At the DFT-PBEsol level, the (010) surface of SrCa2In2Ge (Cmcm) (17.5 Å film) shows an E_vac − EF of 2.78 eV.
At the DFT (LDA) level, WIr₈(001) surface (I4/mmm) (film thickness 5.8 Å) shows an E_vac − EF of 5.06 eV.
At the r²SCAN+SOC level, WPt₂(001) surface (Cmcm) (film thickness 11.3 Å) shows an E_vac − EF of 5.40 eV.
At the DFT (r2SCAN) level, Co₈Pt₃(100) surface (C2/m) (film thickness 7.8 Å) shows an E_vac − EF of 4.57 eV.